Calculated properties

Ni1 S5 Ti1 Y1 (P4/nmm, No. 129) / r2SCAN+rVV10 / calculated density 3.90 g/cc / ΔE vs. competing phases 341 meV/atom / atomization energy per atom 4.83 eV/atom / DOS(E$_{F}$) 0.38 per eV per atom
FeO (Pnma) / r2SCAN+U / E$_{form}$ -1.4 eV/atom [lab value: FeO (wustite, Fm-3m): formation enthalpy = -63.7 kcal/mol (298 K)]
Be12 Nb1 (I4/mmm, No. 139) / r2SCAN meta-GGA / net spin moment 0.0 μB/atom
B2 Be7 C2 Si1 (Fd$\bar{3}$m, No. 227) / r2SCAN meta-GGA / E$_{form}$ -0.1 eV/atom
As4 Ga2 Mg1 Si1 (P$\bar{4}$2m, No. 111) / r2SCAN+rVV10 / E$_{form}$ -0.4 eV/atom
Nb1 O4 Rh1 (P2$_{1}$2$_{1}$2, No. 18) / r2SCAN meta-GGA / atomic volume 11 Å3/atom
Cd3 P2 S2 Sn1 (P$\bar{4}$m2, No. 115) / r2SCAN+rVV10 / net spin moment 0.0 μB/atom
Ba3 P3 Ru1 (P$\bar{1}$, No. 2) / r2SCAN meta-GGA / atomic volume 30 Å3/atom
Cr4 S5 (Cmc2$_{1}$, No. 36) / r2SCAN meta-GGA / net spin moment 1.6 μB/atom
Be4 Li1 N3 (P2$_{1}$, No. 4) / r2SCAN meta-GGA / atomic volume 7 Å3/atom
As1 K8 O24 Re1 Sr2 W4 (P1, No. 1), no spin / HSE06 hybrid DFT / E$_{form}$ -2.2 eV/atom
In1 S4 Ta1 (P6$_{3}$/mmc, No. 194) / r2SCAN+rVV10 (remark: the magnetic order is undecided) / maximum magnetic moment on an individual atom 0.38 μ_B / magnetisation μ$_{0M}$ 0.08 T / magnitude of the spin polarization at the Fermi level 14 % / energy of the lowest non-ferromagnetic order relative to the ferromagnetic state 0.0 meV per magnetic atom
Na4Mn2Sc3RhO10 (P3m1) / r2SCAN meta-GGA / net spin moment 0.0 μB/atom
Ag1 Fe2 La1 O6 (R32, No. 155) / r2SCAN meta-GGA / maximum magnetic moment on an individual atom 3.16 μ_B / magnetisation μ$_{0M}$ 0.84 T / magnitude of the spin polarization at the Fermi level 16 % / energy of the lowest non-ferromagnetic order relative to the ferromagnetic state 33 meV per magnetic atom
Cu4PtO5 (P42/m) / r2SCAN+U+rVV10 / elastic shear modulus 36 GPa
wurtzite-stannite Cu$_{2}$MgSnS$_{4}$ / r2SCAN+rVV10 / calculated density 4.06 g/cc / ΔE vs. competing phases 33 meV/atom / atomization energy per atom 3.96 eV/atom
Cu1 Fe2 H1 K2 S4 (Aem2, No. 39) / r2SCAN meta-GGA / transport spin polarization for the optimal current direction 0.00 % / maximal altermagnetic spin-splitting energy 0.00 eV / average altermagnetic (AM) splitting of opposite-spin bands 0.000 eV / energy of the lowest non-altermagnetic order relative to the lowest altermagnetic order 0.0 meV per magnetic atom
C1 Pt3 Te1 (R$\bar{3}$, No. 148) / r2SCAN+rVV10 / atomic volume 17 Å3/atom
NbWS5 (P21/m) / r2SCAN+rVV10 / calculated density 5.40 g/cc / ΔE vs. competing phases 65 meV/atom / atomization energy per atom 5.25 eV/atom / DOS(E$_{F}$) 0.13 per eV per atom
Ag1 Cr1 Zr2 (P4mm, No. 99) / r2SCAN meta-GGA (remark: the magnetic order is undecided) / maximum magnetic moment on an individual atom 2.63 μ_B / magnetisation μ$_{0M}$ 0.06 T / magnitude of the spin polarization at the Fermi level 11 %
Ir1 Mn2 Rh1 (Cmmm, No. 65) / r2SCAN meta-GGA / reaction energy for releasing solid Mn 0.80 eV per Mn atom
O9 P2 Sn4 (I$\bar{4}$2m, No. 121) / r2SCAN+rVV10 / mean Li half-cell voltage on discharge to 1.5 V 2.51 V / specific capacity for lithium down to 1.5 V 262 mAh/g / ΔV/V$_{0}$ after Li uptake to a lower cutoff of 1.5 V 18 % / theoretical Sn redox share of the capacity, assuming full reduction 100 %
Te3 W2 (Cm, No. 8) / r2SCAN+rVV10 / atomic volume 25 Å3/atom
GaMo3Se3 (P-3) / r2SCAN+rVV10 / calculated density 6.83 g/cc / ΔE vs. competing phases 129 meV/atom / atomization energy per atom 4.60 eV/atom / DOS(E$_{F}$) 0.03 per eV per atom